Within r2SCAN+rVV10//rev-vdW-DF2, the reaction Al(C2H5)3* + ScCp2Cl* → Al(C2H5)3Cl* + ScCp2* on Al/Sc-terminated Al3Sc(111) (remark: this method puts whole depositions too far uphill) is found to have a reaction energy with each species adsorbed separately of 0.51 eV.